{"compound": "Ge in place of one Ti atom 0.6 Å below the Si/Ti-terminated C54-TiSi2(131) surface", "system": "axes a < b < c, Ge relaxes off the site", "method": "r²SCAN+rVV10 on rescaled rev-vdW-DF2 geometries", "remark": "the same calculation in rev-vdW-DF2 missed its lab check on pure metals", "substitution energy (Ge taken from solid Ge, Ti returned to solid Ti) [eV]": 2.98, "segregation energy (from the like site 4.6 Å deep, negative if this site is favored) [eV]": -1.38}